According to CCSD(T)//ωB97X-D3(BJ), the gas-phase dissociative electron attachment e⁻ + SeCl(NHtBu) → Se(NHtBu)⁻ + Cl (remark: not checked against measurements) has a 0 K thermochemical threshold energy of 1.07 eV.
According to r²SCAN-D4//ωB97X-D3(BJ), the gas-phase dissociative ionization e⁻ + LaCl2(OEt) → LaCl(OEt) + Cl⁺ + 2 e⁻ (remark: not checked against measurements) has a 0 K thermochemical threshold energy of 18.28 eV.
According to ωB97M-V//ωB97X-D3(BJ), the gas-phase dissociative ionization e⁻ + HfF3(NMe2) → HfF3 + NMe2⁺ (rearranged) + 2 e⁻ (remark: not checked against measurements) has a 0 K thermochemical threshold energy of 9.88 eV.
According to PBE0-D3(BJ)//ωB97X-D3(BJ), the gas-phase dissociative ionization e⁻ + ZrCl3(NiPr2) → ZrCl2(NiPr2)⁺ (rearranged) + Cl + 2 e⁻ (remark: not checked against measurements) has a 0 K thermochemical threshold energy of 11.28 eV.
At the ωB97M-V//ωB97X-D3(BJ) level, the fragmentation of an isolated Cr(CO)5(NH3) molecule into Cr(CO)5⁻ and NH3 upon electron attachment (remark: not checked against measurements) shows a 0 K thermochemical threshold energy of -0.75 eV.
At the CCSD(T)//ωB97X-D3(BJ) level, the gas-phase dissociative electron attachment e⁻ + Ge(OH)(OtBu) → Ge(OH)⁻ + OtBu (remark: not checked against measurements) shows a 0 K thermochemical threshold energy of 3.54 eV.
According to r²SCAN-D4//ωB97X-D3(BJ), the gas-phase ion-pair formation e⁻ + MnCp(CO)2(PH3) → MnCp(CO)(PH3)⁻ + CO⁺ + e⁻ (remark: not checked against measurements; the double hybrid and the other functionals disagree) has a 0 K thermochemical threshold energy of 15.32 eV.
At the r²SCAN-D4//ωB97X-D3(BJ) level, the gas-phase dissociative electron attachment e⁻ + Y(OH)(OiPr)2 → Y(OH)(OiPr) + OiPr⁻ (remark: not checked against measurements) shows a 0 K thermochemical threshold energy of 2.92 eV.
At the r²SCAN-D4//ωB97X-D3(BJ) level, electron-impact ionization of gaseous PCl2(hmds) with loss of the hmds ligand as a neutral, giving PCl2⁺ and 2 outgoing electrons (hmds: bis(trimethylsilyl)amido) (remark: not checked against measurements) shows a 0 K thermochemical threshold energy of 12.02 eV.
At the r²SCAN-D4//ωB97X-D3(BJ) level, the gas-phase dissociative ionization e⁻ + PMe2(NiPr2) → PMe(NiPr2)⁺ + CH3 + 2 e⁻ (remark: not checked against measurements) shows a 0 K thermochemical threshold energy of 8.67 eV.
At the CCSD(T)//ωB97X-D3(BJ) level, the gas-phase dissociative ionization e⁻ + GaF3(NHMe2) → GaF3 + HNMe2⁺ + 2 e⁻ (remark: not checked against measurements) shows a 0 K thermochemical threshold energy of 10.19 eV.
According to B2GP-PLYP-D3(BJ)//ωB97X-D3(BJ), the gas-phase dissociative electron attachment e⁻ + NbCl4(NEtMe) → NbCl3(NEtMe) + Cl⁻ (remark: not checked against measurements) has a 0 K thermochemical threshold energy of -0.33 eV.
According to PBE0-D3(BJ)//ωB97X-D3(BJ), the gas-phase dissociative electron attachment e⁻ + CrO2(OH)(OiPr) → CrO(OH)(OiPr) + O⁻ (remark: not checked against measurements; the double hybrid and the other functionals disagree) has a 0 K thermochemical threshold energy of 2.74 eV.
According to PBE0-D3(BJ)//ωB97X-D3(BJ), the gas-phase ion-pair formation e⁻ + NbCl5(SMe2) → NbCl4(SMe2)⁺ + Cl⁻ + e⁻ (remark: not checked against measurements) has a 0 K thermochemical threshold energy of 6.54 eV.
At the r²SCAN-D4//ωB97X-D3(BJ) level, the gas-phase dissociative ionization e⁻ + Ru(vtms)(CO)3 → Ru(vtms)(CO)2 + CO⁺ + 2 e⁻ (vtms: vinyltrimethylsilane) (remark: not checked against measurements) shows a 0 K thermochemical threshold energy of 15.41 eV.
At the ωB97M-V//ωB97X-D3(BJ) level, the gas-phase ion-pair formation e⁻ + MnEt(CO)4 → MnEt(CO)3⁻ + CO⁺ + e⁻ (remark: not checked against measurements; the double hybrid and the other functionals disagree) shows a 0 K thermochemical threshold energy of 14.22 eV.